Q: What does MACE-MPA-0 (machine-learned potential) give for Mn2CoSn intermetallic (#216) (+2% biaxial strain in the (111) plane)?
A: The lowest zone-center optical phonon frequency (negative if imaginary) is 134.7 cm⁻¹.

Q: What does HSE give for Ag2 Ba1 Se4 Si1 (#121)?
A: The lowest zone-center optical phonon frequency (negative if imaginary) is 17.40 cm⁻¹.

Task: estimate the GGA-PBEsol result for Zr6Cr3NiIr2 intermetallic (#65).
Answer: lowest zone-center optical phonon frequency (negative if imaginary) 85.97 cm⁻¹

Task: estimate the PET-OMAD-S (machine-learned potential) result for N1 O3 Y3 (#166).
Answer: lowest zone-center optical phonon frequency (negative if imaginary) 79.13 cm⁻¹, lattice thermal conductivity (κxx + κyy + κzz)/3 at 300 K 10.41 W/(m·K), κL perpendicular to c at 300 K 9.360 W/(m·K), lattice thermal conductivity parallel to c (300 K) 12.53 W/(m·K) and mean κ_lat of the monoisotopic crystal at T = 300 K 10.42 W/(m·K)

Task: estimate the PET-OMat-S (machine-learned potential) result for C54 TiGe2 (#70) (+1% biaxial strain in the (100) plane).
Answer: lowest zone-center optical phonon frequency (negative if imaginary) 96.00 cm⁻¹

Task: estimate the r²SCAN result for NbW intermetallic (#227) (-3% uniaxial strain along [001]).
Answer: lowest zone-center optical phonon frequency (negative if imaginary) 169.6 cm⁻¹

Task: estimate the r²SCAN result for Ag3AuSe2 (R-3c) (on the lattice of Na3AuSe2).
Answer: lowest zone-center optical phonon frequency (negative if imaginary) -31.63 cm⁻¹, average electronic part of the relative permittivity 8.833 and long-wavelength refractive index n∞ averaged over polarisation directions 2.972

Q: What does optB88-vdW give for H2 Hf1 Se1 (#160)?
A: The lowest zone-center optical phonon frequency (negative if imaginary) is 164.3 cm⁻¹.

Task: estimate the PET-OMAD-S (machine-learned potential) result for Al4 As2 Ga1 N3 (#5).
Answer: lowest zone-center optical phonon frequency (negative if imaginary) 135.4 cm⁻¹

Task: estimate the HSE result for MoRh2Zn intermetallic (#47).
Answer: lowest zone-center optical phonon frequency (negative if imaginary) 131.2 cm⁻¹

Q: What does PET-OMAD-S (machine-learned potential) give for ordered Ta1.5Nb0.5HfC3 (#156)?
A: The lowest zone-center optical phonon frequency (negative if imaginary) is 72.00 cm⁻¹.

Q: What does GGA-PBEsol give for As1 Cl5 Fr2 (#107)?
A: The lowest zone-center optical phonon frequency (negative if imaginary) is 29.01 cm⁻¹, the average electronic part of the relative permittivity is 3.002, the long-wavelength refractive index n∞ averaged over polarisation directions is 1.733 and the birefringence (ne − no) is -0.124.